| compound | space group | method | vibrational free energy at 50 K [meV/atom] | vibrational free energy at 100 K [meV/atom] | vibrational free energy at 200 K [meV/atom] | vibrational free energy at 298 K [meV/atom] | vibrational free energy at 600 K [meV/atom] | vibrational free energy at 1000 K [meV/atom] |
|---|---|---|---|---|---|---|---|---|
| Ag$_{2}$SnSiTe$_{4}$ | Fmm2, No. 42 | r²SCAN+rVV10 | 20 | 11 | -21 | -64 | -240 | -534 |
| Mn$_{5}$GaSe$_{8}$ | F$\bar{4}$3m, No. 216 | DFT-r2SCAN | 26 | 21 | -1 | -34 | -180 | -433 |
| ThCr2Si2-type BaNi$_{2}$As$_{2}$ | - | DFT-r2SCAN | 25 | 20 | -4 | -39 | -190 | -449 |
| BaRhIrO6 | P312 | DFT-r2SCAN | 65 | 62 | 50 | 31 | -63 | -244 |